Ru3(CO)12 + O2 + H2 thermal ALD of Ru on an Ru(0001) substrate, reactants dosed in the order listed (doses: 10 Pa for 2 s then 100 Pa for 10 s then 100 Pa for 10 s, with 5 s purges) was studied in a mean-field microkinetic model on optB88-vdW//rev-vdW-DF2 (worse than guessing on published processes) (remark: this model missed its lab check; the model has no sink for the precursor's carbon, so any that stays limits growth; unlimited, CVD-like growth from an endless supply of gas), where its net growth per cycle of ruthenium at a deposition temperature of 100 °C equals 6.5 atoms/nm² and its net growth per cycle of ruthenium at a deposition temperature of 200 °C equals 3200 atoms/nm².